DFT results

Sc4BiS3 [I4/mmm] | MACE-MPA-0 (machine-learned potential) | shear modulus (Hill average) 43.11 GPa | Young's modulus (Hill average) 109.3 GPa | elastic constant C11 179.0 GPa | elastic constant C12 21.84 GPa | elastic constant C13 26.63 GPa | elastic constant C33 198.9 GPa
Ba4Co [Pm-3m] | HSE | bulk modulus 13 GPa